DFT results

TiMg6O8 in #12 by HSE06 -> mean atomic volume 10 Å³ per atom
PtBaO3 in #221 by r2SCAN -> mean atomic volume 13 Å³ per atom